DFT results

AgAl5Te8 (F-43m, cubic); r2SCAN+rVV10 shifted to the HSE06 gap; direct absorption coefficient at 589 nm: 8.1 per μm; η_max of an ideal 0.5 μm thick solar cell (direct transitions only): 15.9 %
CaNi4Bi12 (Im-3, cubic); r2SCAN+rVV10; plasma energy ħω_p: 3.44 eV; RMS Fermi velocity: 4.70 ×10⁵ m/s; ρλ: 21.6 ×10⁻¹⁶ Ω m²
MgMn6Nb4O18 (P3, trigonal); r2SCAN+U; V_zz at the Mg nucleus: 0.55 ×10²¹ V/m²; quadrupole asymmetry parameter for magnesium: 0.00; absolute value of eQV_zz/h at the magnesium nucleus: 2.64 MHz; max. NQR freq. (Mg): 0.792 MHz
HfAuGa2 (P4/mmm, tetragonal); r2SCAN meta-GGA; Fermi-level DOS including spin-orbit effects: 0.32 per eV per atom
sulvanite-type copper vanadium telluride; r2SCAN+rVV10 shifted to the HSE06 gap; long-wavelength index of refraction: 3.39; high-frequency dielectric constant ε_∞: 11.5; n(589 nm): 4.42; direct absorption onset at α = 1 μm⁻¹: 1.63 eV; computed absorption onset relative to the band gap: 0.53 eV; direct absorption onset at α = 10 μm⁻¹: 1.74 eV
LaMg3Ag2 (P6/mmm, hexagonal); r2SCAN meta-GGA; interband part of Im ε(ω) at a photon energy of 0.5 eV: 71; interband part of Im ε(ω) at a photon energy of 0.75 eV: 50; interband part of Im ε(ω) at a photon energy of 1 eV: 33; interband part of Im ε(ω) at a photon energy of 1.25 eV: 24; interband part of Im ε(ω) at a photon energy of 1.5 eV: 22; interband part of Im ε(ω) at a photon energy of 2 eV: 11
Rh5Pd (P4/mmm, tetragonal); r2SCAN meta-GGA; real dielectric function ε_1(633 nm): -37; imaginary dielectric function ε_2(633 nm): 29
YFeO3 (P63cm); r2SCAN+U; m_h (∥ ab): 5.1 m_e; hole eff. mass (c direction): 3.1 m_e
La3ZnGe3 (Imm2, orthorhombic); r2SCAN meta-GGA; fractional change in magnetic moment per fractional change in volume: -0.45; bulk modulus: 68.2 GPa
LaRh2Al3 (Cmcm, orthorhombic); r2SCAN meta-GGA; unscreened Drude ħω_p: 3.79 eV; lowest bare plasma energy over all polarisations: 3.60 eV; position of the lowest plasmon resonance: 14.70 eV; Q_LSP (−ε′/ε″) at 633 nm: 0.34; solar absorptance α_s (opaque): 42 %; VLT (10 nm film): 33 %
RbKGeBr4 (I4mm); r2SCAN+rVV10; absolute value of eQV_zz/h at the potassium nucleus: 1.27 MHz; max. NQR freq. (K): 0.635 MHz; V_zz at the Ge nucleus: 0.83 ×10²¹ V/m²; quadrupole asymmetry parameter for germanium: 0.00; absolute value of eQV_zz/h at the germanium nucleus: 3.93 MHz; max. NQR freq. (Ge): 0.655 MHz
YRh3Si7 (R-3c, rhombohedral); r2SCAN meta-GGA; nearest-neighbour bond length d(Rh–Si): 2.43 Å; nearest-neighbour bond length d(Y–Rh): 3.07 Å